DFT results

At the r²SCAN on HSE06 geometries level, a substitutional Hf impurity at the Al site adjacent to a substitutional Ca impurity at the Al site in wurtzite aluminum nitride (charge +1, spin 1/2, about C1 symmetry, nucleus: Ca with 5 N at 2.16 to 2.76 Å, part of the defect, 2.19 Å from the atom with the most spin) (remark: the isotropic part lacks core polarization) shows a ⁴³Ca Fermi contact coupling of -9.89 MHz and an anisotropic ⁴³Ca hyperfine constant b (A∥ = a + 2b) of -9.18 MHz. At the PBEsol on HSE06 geometries level, a F interstitial adjacent to a substitutional Ca impurity at the Ga site in hexagonal gallium nitride (charge -1, spin 1/2, about C1 symmetry, nucleus: Ca with 1 F at 2.19 Å and 4 N at 2.22 to 2.40 Å, part of the defect, 2.4 Å from the atom with the most spin) (remark: the isotropic part lacks core polarization) shows a ⁴³Ca Fermi contact coupling of 2.86 MHz and an anisotropic ⁴³Ca hyperfine constant b (A∥ = a + 2b) of -4.22 MHz.